Task: estimate the r²SCAN result for La2PbTiO6 (R3) (remark: doubtful).
Answer: orientationally averaged effective hole mass (harmonic average) 1.700 m_0

Q: What does HSE06 give for NiLiNaRbO2 (I-4m2) (cell parameters taken from KNaLiNiO2)?
A: The magnetization M is 0.2 μB/atom.

Task: estimate the PBEsol result for NbRu2Al3 intermetallic (P4/mmm).
Answer: lowest zone-center optical phonon frequency (negative if imaginary) 123.7 cm⁻¹

Task: estimate the r²SCAN result for Ni3CuAl2 intermetallic (P3m1).
Answer: enthalpy of formation -0.2 eV/atom

Q: What does r²SCAN give for MnPt4CoNi3 intermetallic (Imm2) ((001) in-plane biaxial strain of +3%)?
A: The V/N is 14 Å^3/atom.

Task: estimate the mBJ result for coesite (SiO2) (C2/c) (+2% biaxial strain in the (100) plane, other dimensions held).
Answer: orientationally averaged effective hole mass (harmonic average) 3.930 m_0

Task: estimate the PET-OMAD-S (machine-learned potential) result for the scandium germanide Sc5Ge3 (P63/mcm) ((0001) in-plane biaxial strain of +3%).
Answer: strain energy per atom 22.23 meV atom⁻¹ and avg. in-plane stress (+ = tension) 5.707 GPa

Q: What does r²SCAN give for the magnesium tin selenide MgSnSe2 (P4/nmm)?
A: The V/N is 24 Å^3/atom.

Task: estimate the BEEF-vdW result for indium monotelluride (Fm-3m).
Answer: electronic density of states near the Fermi level (within about 0.2 eV) 0.560 states/eV per atom and mean Fermi velocity ⟨vF⟩ 8.309 10⁵ m/s

Task: estimate the HSE06 result for the tin carbide Sn4C5 (C2/m) (cell parameters taken from Sn4N5).
Answer: electronic density of states near the Fermi level (within about 0.2 eV) 0.461 states/eV per atom

Q: What does PBEsol give for Ti2InN (P63/mmc) (+3% biaxial strain in the (0001) plane, other dimensions held)?
A: The computed E_gap is 0.0 eV.
Experimentally, unstrained Ti2InN (Cr2AlC type, P63/mmc) has a band gap of 0 eV (a metal, no gap).

Q: What does LDA give for V7Fe intermetallic (I4/mmm)?
A: The electronic density of states near the Fermi level (within about 0.2 eV) is 1.116 states/eV per atom.

Task: estimate the DD-r2SCANH result for C5H8NO3PS (P21/c).
Answer: computed E_gap 5.4 eV

Task: estimate the PBEsol result for FeMg2Al3Ga3 intermetallic (P-62m).
Answer: volumetric mass density 4.282 g/cm^3, mean nearest-neighbor separation 2.597 angstrom, lattice parameter along the a axis 7.539 angstrom, c-axis length 3.109 angstrom and mean distance between the magnesium site and the 9 closest atoms 2.904 angstrom

Q: What does LDA give for B8 barium oxide (at 8 GPa)?
A: The V/N is 18 Å^3/atom.

Task: estimate the TM result for Ti5Ta4Co intermetallic (P4/mmm).
Answer: computed E_gap 0.0 eV